First-principles data

We ran r²SCAN+U fit to orders, Monte Carlo on CsMo₂F₇ (P4/mmm) (transition: Néel) and found that its Néel point from a spin-model fit to magnetic orders is 145 K.

We ran r²SCAN+U fit to orders, Monte Carlo on epsilon-FeO(OH) (transition: Néel) and found that its Néel point from a spin-model fit to magnetic orders is 465 K. As measured, FeO(OH) (goethite, Pnma) has a Néel temperature of 400 K.

We ran r²SCAN fit to orders, Monte Carlo on RbHgF₄ (I4₁/amd) (transition: Néel) and found that its Néel point from a spin-model fit to magnetic orders is 71 K.

When RbPdCrF6 (Pmmm) is calculated with r²SCAN+U fit to orders, Monte Carlo, the Néel point from a spin-model fit to magnetic orders is 236 K.